Computed values

- bond-breaking step HCHO* → CH₂* + oxygen adatom on ruthenium (0001) with a preadsorbed C₂H₅ density of 5.9 nm⁻², lateral cell area: 1.02 nm²: optB88-vdW//rev-vdW-DF2 (remark: the same calculation in rev-vdW-DF2 missed its lab check on clean surfaces' barriers; any barrier to entering the layer is left out) saddle-point energy with respect to the gaseous reactant 0.04 eV
- decomposition of surface-bound CH₃CH(CH₃)OH to surface-bound CH₃CH(CH₃)O and H on Ir(111) with 7.8 coadsorbed Cl atoms per nm², lateral cell area: 1.03 nm²: RPBE//rev-vdW-DF2 (remark: the barrier may be too high, as the path starts above the reactants' lowest state; the search may have missed a lower arrangement of the layer) saddle-point energy with respect to the gaseous reactant 2.30 eV, transition-state destabilisation relative to the clean surface, both energies referenced to the gas (positive = less stable) 1.37 eV
- the reaction CH3OH* → CH2OH* + H* on Mo(110) precovered with 1.1 PhMe per nm², 1.75 nm² cell: optB88-vdW//rev-vdW-DF2 (remark: the same calculation in rev-vdW-DF2 missed its lab check on clean surfaces' barriers; any barrier to entering the layer is left out) saddle-point energy with respect to the gaseous reactant -0.01 eV
- reaction Rh(cod)(Cp)* → Rh(Cp)* + cod* on Rh(111) precovered with 5.1 H per nm², 1.57 nm² cell, cod: 1,5-cyclooctadiene: rev-vdW-DF2 (remark: this method missed its lab check on clean surfaces' barriers; any barrier to entering the layer is left out; DFT didn't follow the whole path) saddle-point energy with respect to the gaseous reactant 0.15 eV